DFT results

When KPt₄Ge₄ (I422) is calculated with DFT-r2SCAN, the quadrupole coupling size (Ge) is 28.7 MHz and the highest NQR line (Ge) is 4.69 MHz. We ran r2SCAN+rVV10 on In₃AlAs₄ (P4̄3m) and found that its field gradient Vzz (In) is 3.11 ×10²¹ V/m², its field gradient's asymmetry (In) is 0.00, its quadrupole coupling size (In) is 58.1 MHz, its highest NQR line (In) is 9.69 MHz, its field gradient Vzz (Al) is 0.00 ×10²¹ V/m² and its field gradient Vzz (As) is -2.10 ×10²¹ V/m². We ran DFT-r2SCAN on Nb₂Mn₄Zn₃C₃ (C2/c) and found that its magnetic moment is 0.00 μB/atom. We ran DFT-r2SCAN on Y2CoSn2 (C2/m) (remark: metallic, and in good metals electrons carry most of the heat) and found that its bulk over shear modulus is 1.68, its longitudinal sound speed is 4.53 km/s, its transverse sound speed is 2.61 km/s, its mean sound speed is 2.90 km/s, its Debye temperature is 301 K and its minimum lattice thermal conductivity is 0.66 W/(m K). We ran DFT-r2SCAN on Rh5PdGa4 (P4/mmm) and found that its interband ε2 (0.5 eV) is 66, its interband ε2 (0.75 eV) is 42, its interband ε2 (1 eV) is 35, its interband ε2 (1.25 eV) is 32, its interband ε2 (1.5 eV) is 24 and its interband ε2 (2 eV) is 18. We ran r2SCAN+rVV10 on Ce₄FeBi₂ (I4/mmm) and found that its site moments (Fe) is -0.24 μB and its site moments (Bi) is -0.03 μB. When Ba7Pd4Pt (Cm) is calculated with DFT-r2SCAN, the mean Bader charge (Ba) is 1.10 e, the mean Bader charge (Pd) is -1.51 e and the mean Bader charge (Pt) is -1.63 e. We ran r2SCAN+rVV10 on SrGeSe₃ (P2₁/c) and found that its mean Bader charge (Sr) is 1.55 e, its mean Bader charge (Ge) is 1.00 e and its mean Bader charge (Se) is -0.85 e.